DFT results

Q: What does RPBE + defect scattering theory give for PdAl (P2₁3) (remark: not checked against measurements)?
A: The residual resistivity per at.% excess Pd in the dilute limit, with Pd_Al antisite defects is 38.2 μΩ-cm and the residual resistivity per at.% excess Al in the dilute limit, with Al_Pd antisite defects is 13.3 μΩ-cm.